| Formula | Space group | Case | Method | Remark | E<sub>f</sub> [eV atom⁻¹] | experimental value |
|---|---|---|---|---|---|---|
| t-HfO<sub>2</sub> | - | - | PBE | doubtful: it includes the strain energy of another functional's geometry | -3.51 | HfO2 (phase not stated): formation enthalpy = -271 kcal/mol, or -3.92 eV/atom (298 K) |
| baddeleyite-type TiO2 | P21/c | - | SevenNet-0 (machine-learned potential) | - | -3.03 | TiO2 (phase not stated): formation enthalpy = -944.7 kJ/mol (298 K) |
| HfNbAlC (hafnium niobium aluminum carbide) | P-3m1 | - | PBEsol | doubtful: it includes the strain energy of another functional's geometry | -0.69 | - |
| Cd<sub>3</sub>ZnSe<sub>4</sub> (cadmium zinc selenide) | Amm2 | - | AM05 | - | -0.53 | - |
| NbSSe | P6<sub>3</sub>mc | ultrathin sheet, 1 monolayer | LDA | doubtful: it includes the strain energy of another functional's geometry | -1.04 | - |
| K6Cl5Br | C2/m | - | PBE | doubtful: it includes the strain energy of another functional's geometry | -1.96 | - |
| Ge<sub>5</sub>Si | P3m1 | - | BLYP | doubtful: it includes the strain energy of another functional's geometry | 0.04 | - |
| MgSnZn<sub>4</sub>O<sub>6</sub> (magnesium tin zinc oxide) | Cm | - | LDA | - | -1.91 | - |
| SnGeS2Se2 | C2/m | - | PET-MAD-S 1.6+D3(BJ) (machine-learned potential) | - | -0.35 | - |
| intermetallic Ru<sub>2</sub>CuAl | Pmn2<sub>1</sub> | - | LDA | doubtful: it includes the strain energy of another functional's geometry | -0.09 | - |
| BiSb<sub>3</sub>Se<sub>6</sub> | Cm | ultrathin sheet, 1 monolayer | r²SCAN+D3(BJ) | - | -0.26 | - |
| HfNPPb | R3m | - | PBEsol | doubtful: it includes the strain energy of another functional's geometry | -0.65 | - |